Simulation summary

* Fe2NiB3 in R32, on the lattice of Fe2RuB3: PBEsol N(E) within ~0.2 eV of EF 0.621 states/eV per atom, spin polarisation near the Fermi level -34.19 %, elastic modulus C11 252.8 GPa, elastic modulus C12 153.1 GPa, elastic modulus C13 227.6 GPa, elastic modulus C33 206.7 GPa
* CsGaSe3 in Cc: HSE06 shortest Cs–X distance (X in the first shell) 3.738 Å, longest center-to-vertex distance in the Cs coordination polyhedron 4.015 Å
* Pd2NiSb4 in R-3m: r2SCAN+rVV10 mean atomic volume 20.8 Å3/atom
* RhPdAs in P-62m, +2% uniaxial strain along [0001], other dimensions held: r2SCAN average nearest-neighbour interatomic distance 2.471 Å, shortest As–X distance (X in the first shell) 2.405 Å, longest center-to-vertex distance in the As coordination polyhedron 2.741 Å
* C22H24S2 in P-1: r2SCAN (remark: doubtful) direction-averaged hole mass mh (harmonic mean) 4.182 m0
* Al2Te3 in I4_1md: PBEsol E_form -0.36 eV per atom [experiment: Al2Te3 (phase not stated): formation enthalpy = -78 kcal/mol (298 K, combustion microbomb calorimetry)]
* BaPbZr2O6 in Amm2, on the lattice of BaPbTi2O6: PBEsol (remark: doubtful) effective mass of electrons 0.76 m0
* AgCu2PSe4 in I-42m: r2SCAN E_form -0.20 eV per atom